With PET-OMat-S (machine-learned potential), we obtain for Mg4SnTe2Se3 (space group Cm, no. 8) (remark: doubtful: the cell and its end members may not have kept one structure) a mixing energy relative to Mg4SnTe5 and Mg4SnSe5 in the Imm2 structure of 2.542 meV atom⁻¹.